First-principles data

At the PBEsol level, Tl4As3Bi (Amm2) shows a bulk modulus B0 of 41 GPa.
According to PBEsol, Zr2MoTiSi4 (Pm) has a bulk modulus B0 of 166 GPa.